* Y2Sc3O7 [C2/m], (101) surface: r2SCAN surface energy 1.38 J/m²